First-principles data

Formula; Symmetry; Case; Theory; Remark; Result
unsupported 14-cation-layer slab model of the (01-12) surface of α-Al2O3 (corundum, R-3c); -; indexed on a 4.8 × 4.8 × 13.0 Å cell, bare; r2SCAN+rVV10; not checked against measurements; "surface stress along the 4.75 Å cell edge (tensile positive) -0.06 N/m; in-plane surface stress normal to the 4.75 Å lattice vector (positive = tensile) 1.55 N/m; magnitude of the surface shear stress along the 4.75 Å cell edge 0.01 N/m"
Ir(MeCp) adsorbed on Ir(211); -; -; RPBE//rev-vdW-DF2; the same calculation in rev-vdW-DF2 missed its lab check; formation energy w.r.t. Ir(s) + CH4(g) + H2(g) 5.89 eV
the gas-phase ion-pair formation e⁻ + AlCpCl2 → AlCl2⁻ + Cp⁺ + e⁻; -; -; r2SCAN-D4//ωB97X-D3(BJ); not checked against measurements; thermochemical reaction threshold ΔE(0 K) 9.35 eV
non-crystalline InGaZnO4; -; "O atom (neighbours Ga at 1.85 Å (which has 4 O), Ga at 1.89 Å (4 O), In at 2.15 Å (6 O); 2.51 Å from the defect) at an O vacancy (charge +2; the missing O was bonded to 2 Ga and 1 Zn; nearest metals Zn at 1.6 Å, Ga at 2.3 Å, Ga at 2.3 Å, Ga at 2.6 Å and Ga at 3.2 Å)"; r2SCAN with a full core hole; "such values missed their lab check; a learned potential made the glass"; "O K-edge NEXAFS onset shift referenced to the same atom without the defect 0.07 eV; O K-edge XANES centroid shift (same atom, with defect minus without) -0.33 eV"
pseudomorphic Ru on Pd(100); -; -; RPBE; "the same calculation in r2SCAN+rVV10 missed its lab check on wetting; the program warned about an electronic state; the slab's magnetism may be an artefact"; "wetting energy per atom for monolayer 1 (relative to unstrained bulk metal, negative if wetting is favorable) 1.18 eV; formation energy per atom of monolayer 2 relative to the unstrained bulk metal -0.25 eV; formation energy per atom of monolayer 3 relative to the unstrained bulk metal 0.42 eV; formation energy of the first monolayer per unit area, from the bulk metal and the bare substrate 2.38 J/m2; cohesive energy per atom of the first monolayer on the substrate, including film–substrate bonding, vs. free atoms (positive = bound) 4.80 eV"
H-covered Si(001)-2×1 with unrebonded SB steps; -; "reaction SiCl4(g) + H* → SiCl3* + HCl(g) (exchange with a surface group; the two bonds swap partners) at a surface Si atom at a step's edge, 4.73 nm² cell"; ωB97M-V//r2SCAN+rVV10; not checked against measurements; "activation energy with respect to the adsorbed reactant 2.81 eV; TS energy vs. separated reactants 2.43 eV; reverse barrier from the adsorbed products 1.85 eV; effective energy barrier including the desorption step (largest climb from any state to any later state) 2.81 eV"
gas-phase reaction Pd(acnac)2 → Pd(acnac) + acnac; -; acnac: 4-methylamino-3-penten-2-onato; a collision-limit estimate on PBE0-D3(BJ); not checked against measurements; "log10 of an upper bound on the high-pressure rate constant in s⁻¹ at 200 °C -16.4; log10 of an upper bound on the high-pressure rate constant in s⁻¹ at 300 °C -9.7; log10 of an upper bound on the high-pressure rate constant in s⁻¹ at 400 °C -4.9"
Lu-doped wurtzite AlN with Lu on 4.17% of cation sites; -; stress-free, one quasi-random Al46Lu2N48 cell; r2SCAN+rVV10; -; "mean net Bader charge of Al 2.50 e; mean net Bader charge of Lu 1.93 e; mean net Bader charge of N -2.48 e"
CH3C(CH2)OH adsorbed on the Cu (111) facet; -; -; detailed balance with unit sticking on r2SCAN+rVV10//rev-vdW-DF2; the same calculation in rev-vdW-DF2 missed its lab check on binding energies; "log10 of the desorption rate constant in s⁻¹ at 200 °C 8.0; log10 of the desorption rate constant in s⁻¹ at 300 °C 9.4; log10 of the desorption rate constant in s⁻¹ at 400 °C 10.3"
single Al atom on suspended 1H-MoS2 monolayer with a nearest opposite-face pair of S vacancies at 4% biaxial tension; -; where it lands; r2SCAN+rVV10; -; "QTAIM charge of Al 1.18 e; Al magnetic moment (Hirshfeld) 0.09 Bohr magnetons; M_tot 1 Bohr magnetons; r_min(Al–Mo) 2.46 Å"
gas-phase reaction GaMe2(NHtBu) → GaMe2(NH2) + Me2C=CH2; -; -; transition-state theory on CCSD(T)//PBE0-D3(BJ); not checked against measurements; "base-10 logarithm of the high-pressure limiting rate constant (in s⁻¹) at 200 °C -19.4; base-10 logarithm of the high-pressure limiting rate constant (in s⁻¹) at 300 °C -13.7; base-10 logarithm of the high-pressure limiting rate constant (in s⁻¹) at 400 °C -9.6"
perovskite-type SrTiO3 incorporating 2 H in the interstices and 1 vacancy on the Sr sublattice per 8 formula units; -; lowest arrangement found, stress-free, space group Pm; r2SCAN+rVV10; not checked against measurements; "Ti effective coordination number 5.5; maximum titanium offset with respect to its site in the ideal structure 0.17 Å; maximum oxygen offset with respect to its site in the ideal structure 0.43 Å; mean bond distance around H 0.967 Å; shortest bond distance involving hydrogen 0.967 Å; H effective coordination number 1"
amorphous HfO2 surface with 6.7 OH groups per nm² after bis(ethylcyclopentadienyl)ruthenium reacts with O-H* to form O-Ru(EtCp)* and release ethylcyclopentadiene; -; reaction Ru(EtCp)* + H2 → RuH* + EtCpH, 1.19 nm² cell; r2SCAN+rVV10; "not checked against measurements; one patch of a glass that a learned potential made; other bonds change too"; energy of the separated products relative to the separated reactants 2.54 eV
ScNiGe; Pnma, No. 62; r2SCAN structure, axes b < a < c; PBEsol; -; "ballistic-limit conductance per cross-sectional area, current crossing the (001) plane 0.312 ×10¹⁵ S/m²; ballistic-limit conductance per cross-sectional area, current crossing the (100) plane 0.420 ×10¹⁵ S/m²; ballistic-limit conductance per cross-sectional area, current crossing the (010) plane 0.610 ×10¹⁵ S/m²; ballistic-limit conductance per cross-sectional area, current crossing the (110) plane 0.553 ×10¹⁵ S/m²; ballistic-limit conductance per cross-sectional area, current crossing the (101) plane 0.385 ×10¹⁵ S/m²; ballistic-limit conductance per cross-sectional area, current crossing the (011) plane 0.556 ×10¹⁵ S/m²"
a single Cu adatom on Ru(0001) with Zr in a quarter of its top layer; -; -; RPBE; "the same calculation in r2SCAN+rVV10 missed its lab check on metal adatoms; the added element's arrangement is assumed"; E_ad, free-atom reference (negative for exothermic adsorption) -3.119 eV
B replacing Si at the coincidence-lattice interface between Si-terminated CoSi2(111) and Ta-terminated TaN(0001) in the WC structure; -; one solute atom per 0.86 nm², matched at 7:12 surface cells, rotated by 10.9°, TaN strained by -2.2% and -2.2%; PBEsol; "the same calculation in r2SCAN missed its lab check; an idealized interface, with no sites tried inside the TaN; the conductor would break within itself first"; free-surface minus interface segregation energy per solute atom (Rice-Wang, negative = embrittling), with the solute on the CoSi2 fracture surface 1.14 eV
indium zinc oxide (amorphous, 1 In per 1 Zn); -; "O atom (neighbours Zn at 2.00 Å (which has 3 O), Zn at 2.02 Å (5 O), In at 2.06 Å (5 O), In at 2.14 Å (5 O); 2.75 Å from the defect) at an O vacancy holding one H (charge +1; as H on metal; the missing O was bonded to 3 In and 1 Zn; nearest metals Zn at 1.9 Å, In at 2.2 Å, In at 2.6 Å, In at 2.7 Å and Zn at 2.7 Å)"; r²SCAN; "not checked against measurements; a learned potential made the glass; without the cell's charged background, about 0.2 eV higher per unit of positive charge; with the core hole its sign may differ"; "initial-state O 1s core-level binding energy shift relative to the O average in the defect-free film 0.15 eV; initial-state oxygen 1s core-electron binding energy minus that of the same atom without the defect 0.36 eV"
clean Mo(110) surface; -; "bis(ethylbenzene)molybdenum adsorbed on a full inhibitor layer of butylphosphonic acid (bound by BuPO3H2 → PC4H10O3* + ½ H2; 5.9 per nm²), less one molecule per cell,, 1.54 nm² cell"; rev-vdW-DF2//r2SCAN+rVV10; "not checked against measurements; the reference layer relaxed to a lower form"; adsorption energy of the intact molecule, negative when bound -0.46 eV
phosphosilicate glass (PSG) with P:Si = 1:8 (Si32P4O74 model); -; one HCl molecule, at one cell's lowest site, centred 3.22 Å from the nearest atom of the undisturbed glass, closest contact H to O 1.96 Å, at rest; r2SCAN+rVV10; "the glass is a bond-switching model; for the intact gas, which may also react with the glass"; "Bader charge q_mol of the molecule -0.01 e; bond length of the molecule 1.293 Å; maximum atomic displacement of the glass 0.03 Å; E_strain (glass) 0.03 eV"
monoclinic ZrO2; P21/c; vacancy of O next to interstitial H, charge -2, spin 1/2, on the O site with 4 Zr at a mean 2.21 Å, about C1 symmetry, nucleus: Zr with 1 H at 2.07 Å and 6 O at 2.07 to 2.31 Å, 3.27 Å from the atom with the most spin; DD-PBE0 on HSE06 geometries; not checked against measurements; ⁹¹Zr nuclear quadrupole coupling constant (NQCC) 25.2 MHz
loss of F⁻ from VF4 on gas-phase electron attachment to leave neutral VF3; -; -; ωB97M-V//ωB97X-D3(BJ); "not checked against measurements; a structure keeps a stray imaginary mode"; thermochemical reaction threshold ΔE(0 K) 1.19 eV
amorphous oxide with a metal composition of In:Ga:Zn = 1:2:1; -; "Zn atom (bonded to 5 O; 3.66 Å from the defect) at an O vacancy holding one H (charge -1; as H on metal; the missing O was bonded to 2 In and 1 Ga; nearest metals Ga at 1.6 Å, In at 1.9 Å, In at 2.3 Å, In at 3.2 Å and Zn at 3.3 Å)"; r²SCAN; "not checked against measurements; a learned potential made the glass; metals trap two of the electrons, and in HSE06 such forms are almost never as stable as charge +1; without the cell's charged background, about 0.2 eV higher per unit of positive charge; with the core hole its sign may differ"; "initial-state Zn 1s core-level binding energy shift relative to the Zn average in the defect-free film -0.10 eV; initial-state zinc 1s core-electron binding energy minus that of the same atom without the defect -0.09 eV"
the aqueous cleavage of the Si-O bond of SiF3-OSi(OSiH3)3 (a cluster model of SiO2) by HF2⁻; -; 3 further explicit waters, etchant at 1 mol/L, associative path; PBE0-D3(BJ)/SMD//B3LYP-D4; this method missed its lab check; "Gibbs free energy of association of the separated reactants into the reactant complex at 25 °C 33.0 kJ/mol; ΔG of the first intermediate (adduct) vs. separated reactants at 25 °C -21.3 kJ/mol; Gibbs energy change from the separated reactants to transition state 2 (formation of the Si–F bond accompanied by hydrogen transfer) at 25 °C 0.9 kJ/mol; Gibbs free energy change from the separated reactants to the second intermediate, an adduct, at 25 °C -21.3 kJ/mol; relative free energy ΔG of the adduct INT3 at 25 °C with the separated reactants as reference -29.9 kJ/mol; Gibbs free energy change from the separated reactants to the product complex at 25 °C -36.0 kJ/mol"
β-Si3N4; -; V_N–Al_Si pair, charge +1, spin 1/2, on the N site with 3 Si at a mean 1.73 Å, about Cs symmetry, nucleus: Si with 3 N at 1.69 Å, with the most spin, mean of 2 alike; PBEsol on HSE06 geometries; this charge is never the stable one; Voronoi spin population of the atom 0.247 electrons